Computed values

formula; symmetry; method; result
HfTaCo₂; Cmcm; DFT (r2SCAN); "magnetization 0.56 T; degree of spin polarisation at the Fermi energy 72 %"
ordered Y₂In₀.₅Ga₀.₅; P2₁/m; DFT (r2SCAN); "magnetization 0.13 T; degree of spin polarisation at the Fermi energy 44 %"
La₃AsPO; P2₁/m; r2SCAN+rVV10; "magnetization 0.015 T; degree of spin polarisation at the Fermi energy -32 %"
Ca₅Zn₂Ga; I4/mcm; DFT (r2SCAN); "magnetization 0.015 T; degree of spin polarisation at the Fermi energy 30 %"
Ba₆Y₃Cu₆Co₃O₂₂; P2/m; r2SCAN+U; "magnetization 0.19 T; degree of spin polarisation at the Fermi energy 26 %"
Sr₈Mg₂Ga; C2/m; DFT (r2SCAN); "magnetization 0.021 T; degree of spin polarisation at the Fermi energy -47 %"
MnFeCo₂; P4/mmm; DFT (r2SCAN); "magnetization 2.33 T; degree of spin polarisation at the Fermi energy -20 %"
KBa₄Cl₁₀; C2/m; r2SCAN+rVV10; magnetization 0.024 T
Ba₂YbTaO₆; I4/m; DFT (r2SCAN); magnetization 0.079 T
FeNiRh; I4mm; DFT (r2SCAN); "magnetization 1.54 T; degree of spin polarisation at the Fermi energy -76 %"
MnIn3O6; R-3; r2SCAN+U; magnetization 0.37 T
FeCu₆Zn₅; Cmmm; DFT (r2SCAN); "magnetization 0.25 T; degree of spin polarisation at the Fermi energy -29 %"
Ag₃Zn₄F₁₂; Im3̄; DFT (r2SCAN); "magnetization 0.048 T; degree of spin polarisation at the Fermi energy -100 %"
BaAuPuTe3; Cmcm; r2SCAN+rVV10; magnetization 0.30 T
NbNi₁₂Al₃; P4/mmm; DFT (r2SCAN); "magnetization 0.11 T; degree of spin polarisation at the Fermi energy -65 %"
MgMnF₆; R3̄; r2SCAN+U; magnetization 0.37 T
Ra₃AmTa₂O₉; P3̄m1; DFT (r2SCAN); "magnetization 0.34 T; degree of spin polarisation at the Fermi energy 100 %"
Rb₂CoF₆; Fm3̄m; r2SCAN+U; magnetization 0.078 T
Fe₁₀Si; C2/m; DFT (r2SCAN); "magnetization 2.31 T; degree of spin polarisation at the Fermi energy -32 %"
BiCu₂F₈; I222; r2SCAN+U; "magnetization 0.087 T; degree of spin polarisation at the Fermi energy -54 %"
LiSrUBr₆; P3̄1c; r2SCAN+U; magnetization 0.12 T
C₆H₁₈Mn₂O₁₆; P1̄; r2SCAN+U+rVV10; magnetization 0.32 T
Ca₂AgF₆; P1̄; DFT (r2SCAN); magnetization 0.095 T
Na₄NiCr₃Se₈; R3̄m; DFT (r2SCAN); "magnetization 0.29 T; degree of spin polarisation at the Fermi energy -84 %"